Calculated properties

- ZrSi2O6 (C222), +2% uniaxial strain along [100], other dimensions held: optB88-vdW conduction-band effective mass 0.63 m0
- AgKH2O2 (Pm, #6): PBE (remark: doubtful) directionally averaged hole effective mass (harmonic mean) 2.148 m0